PBEsol predicts that the [01-1] step (for a miscut toward (111)) on the (211) surface of molybdenum (Mo) (Im-3m) (stepped (533) face without reconstruction, monolayer steps, 14.4 Å terrace width, mean of the 12-coordinate Mo atoms counting bonds up to 3.25 Å) has an outward relaxation perpendicular to the vicinal surface relative to the bulk-terminated position of 0.03 angstrom, a mean signed deviation of bond lengths from their bulk values of -1.1 % and an εd − EF (occupied states only) of -2.62 eV.

r2SCAN predicts that a (001) slab of titanium trialuminide (TiAl3) (I4/mmm) (D022 structure, 17.1 Å slab, relaxed in the 1×1 cell, cut between atomic planes 2.14 Å apart, with Al outermost on one side and Ti and Al on the other, on the side cut with Ti and Al outermost, for the Al atom 2.14 Å below the outermost atom) (remark: r2SCAN probably overstates the clean faces' magnetism) has an atomic displacement along the outward surface normal from the bulk-truncated position of -0.11 angstrom, a lateral atomic relaxation from the bulk-truncated position of 0.00 angstrom, a QTAIM atomic charge of -0.35 e and a shortest Al-Ti interatomic distance of 2.675 angstrom.

PBEsol gives a kink in the [011]-oriented step on the (100) surface of copper (Cu) (Fm-3m) (vicinal model: unreconstructed (29 -5 3), interkink distance = 10.1 Å, terrace width = 9.1 Å, Cu site average for coordination 10 within 3.03 Å) an outward relaxation perpendicular to the vicinal surface relative to the bulk-terminated position of 0.05 angstrom, a mean signed deviation of bond lengths from their bulk values of -0.2 % and an εd − EF (occupied states only) of -2.67 eV.

r2SCAN gives the (001) surface of MoSi2 (I4/mmm) (C11b structure, 15.6 Å slab, relaxed in the 1×1 cell, cut between atomic planes 1.33 Å apart, with Si outermost on both sides, for the outermost Si atom) an atomic displacement along the outward surface normal from the bulk-truncated position of -0.11 angstrom, a lateral atomic relaxation from the bulk-truncated position of 0.00 angstrom, a QTAIM atomic charge of -0.07 e and a nearest-neighbor Si-Si distance of 2.486 angstrom.

PBEsol gives the open ledge with line direction [11-2] on the (111)-oriented surface of iridium (Ir) (Fm-3m) (vicinal (465), 13.6 Å terraces, step height 1 ML, no reconstruction, Ir site with CN = 11 for r_cut = 3.25 Å) an outward relaxation perpendicular to the vicinal surface relative to the bulk-terminated position of 0.06 angstrom, a mean signed deviation of bond lengths from their bulk values of 0.0 % and an εd − EF (occupied states only) of -3.60 eV.

PBEsol gives the step along [010] on the (100) surface of TiN (Fm-3m) (unreconstructed, one layer high, from the vicinal (601) surface with terraces 12.6 Å wide, for the N atom with 4 neighbours within 2.53 Å) an outward relaxation perpendicular to the vicinal surface relative to the bulk-terminated position of 0.06 angstrom and a mean signed deviation of bond lengths from their bulk values of -0.5 %.

PBEsol gives a step running parallel to [011] on Al-terminated (100) terraces of ruthenium monoaluminide (RuAl) (Pm-3m) (unreconstructed, one layer high, from the vicinal (6 -1 1) surface with terraces 12.6 Å wide, second lowest-energy edge termination in PBEsol at midway chemical potentials, whose least coordinated atom is Al with 4 neighbours, with 1 more Al atom per period than the crystal and its terraces would have, for the Al atom with 4 neighbours within 3.09 Å) an outward relaxation perpendicular to the vicinal surface relative to the bulk-terminated position of -0.29 angstrom and a mean signed deviation of bond lengths from their bulk values of -5.2 %.

PBEsol predicts that a kink in the [011]-oriented step on the (100) surface of nickel (Ni) (Fm-3m) (Ni atom with coordination number 6 (cutoff 2.94 Å) on the unreconstructed (11 -2 1) vicinal surface, kink spacing 7.3 Å, terrace width 9.0 Å) has an outward relaxation perpendicular to the vicinal surface relative to the bulk-terminated position of -0.14 angstrom, a mean signed deviation of bond lengths from their bulk values of -2.8 %, an εd − EF (occupied states only) of -1.62 eV and a local magnetic moment of 0.77 μ_B.

r2SCAN gives a (101) slab of nickel monosilicide (NiSi) (Pnma) (MnP-type structure, axes b < a < c, 18.8 Å slab, relaxed in the 1×1 cell, cut between atomic planes 0.71 Å apart, with Si outermost on both sides, for the Ni atom 1.95 Å below the outermost atom) an atomic displacement along the outward surface normal from the bulk-truncated position of 0.01 angstrom, a lateral atomic relaxation from the bulk-truncated position of 0.01 angstrom, a QTAIM atomic charge of -0.60 e and a shortest Ni-Si interatomic distance of 2.232 angstrom.

r2SCAN predicts that the (311) surface of MgO (Fm-3m) (16.4 Å slab, relaxed in the 1×1 cell, cut between atomic planes 0.63 Å apart, with O outermost on one side and Mg on the other, on the side cut with O outermost, for the O atom 2.42 Å below the outermost atom) (remark: may depend on the slab's thickness) has an atomic displacement along the outward surface normal from the bulk-truncated position of 0.00 angstrom, a lateral atomic relaxation from the bulk-truncated position of 0.02 angstrom, a QTAIM atomic charge of -1.64 e, a shortest O-Mg interatomic distance of 2.058 angstrom and a local magnetic moment of 0.04 μ_B.

r2SCAN predicts that the (110) surface of GaAs (F-43m) (18.0 Å slab, relaxed in the 1×1 cell, cut between atomic planes 2.00 Å apart, with Ga and As outermost on both sides, for the As atom 2.25 Å below the outermost atom) has an atomic displacement along the outward surface normal from the bulk-truncated position of -0.02 angstrom, a lateral atomic relaxation from the bulk-truncated position of 0.02 angstrom, a QTAIM atomic charge of -0.75 e and a shortest As-Ga interatomic distance of 2.419 angstrom.

PBEsol gives the [1-210] step (for a miscut toward (10-10)) on the (10-11) surface of elemental ruthenium (Ru) (P63/mmc) (vicinal surface: (40-43), unreconstructed, step height: one layer, terrace width: 18.2 Å, terrace termination: short d12, edge termination: lowest PBEsol energy, min. CN: 8 (Ru), site average: Ru atoms with CN 8, r_cut = 3.15 Å) an outward relaxation perpendicular to the vicinal surface relative to the bulk-terminated position of -0.11 angstrom, a mean signed deviation of bond lengths from their bulk values of -1.6 % and an εd − EF (occupied states only) of -2.63 eV.

PBEsol gives the close-packed step with a triangular microfacet (type B) between (111) terraces of scandium trialuminide (Al3Sc) (L12 structure, unreconstructed, one layer high, from the vicinal (221) surface with terraces 8.3 Å wide, second lowest-energy edge termination in PBEsol at midway chemical potentials, whose least coordinated atom is Al with 7 neighbours, with 0.33 fewer Sc atoms per period than the crystal and its terraces would have, for the Sc atom with 9 neighbours within 3.46 Å) an outward relaxation perpendicular to the vicinal surface relative to the bulk-terminated position of -0.05 angstrom, a mean signed deviation of bond lengths from their bulk values of -1.0 % and an εd − EF (occupied states only) of -1.44 eV.

PBEsol predicts that the step along [1-10] on the (110) surface of NiAl (Pm-3m) (unreconstructed, one layer high, from the vicinal (3 3 -1) surface with terraces 8.6 Å wide, lowest-energy edge termination in PBEsol at midway chemical potentials, whose least coordinated atom is Al with 7 neighbours, with 0.5 more Al atoms per period than the crystal and its terraces would have, for the Ni atom with 9 neighbours within 2.98 Å) has an outward relaxation perpendicular to the vicinal surface relative to the bulk-terminated position of -0.17 angstrom, a mean signed deviation of bond lengths from their bulk values of -2.0 % and an εd − EF (occupied states only) of -2.00 eV.

r2SCAN predicts that a (111) slab of barium difluoride (BaF2) (Fm-3m) (fluorite-type structure, 17.9 Å slab, relaxed in the 1×1 cell, cut between atomic planes 1.79 Å apart, with F outermost on both sides, for the Ba atom 0.80 Å below the outermost atom) has an atomic displacement along the outward surface normal from the bulk-truncated position of -0.02 angstrom, a lateral atomic relaxation from the bulk-truncated position of 0.00 angstrom, a QTAIM atomic charge of 1.72 e and a shortest Ba-F interatomic distance of 2.651 angstrom.

r2SCAN gives the (11-20) surface of Be (P63/mmc) (15.8 Å slab, relaxed in the 1×1 cell, cut between atomic planes 1.13 Å apart, for the outermost Be atom) an atomic displacement along the outward surface normal from the bulk-truncated position of -0.09 angstrom, a lateral atomic relaxation from the bulk-truncated position of 0.01 angstrom and a nearest-neighbor Be-Be distance of 2.163 angstrom.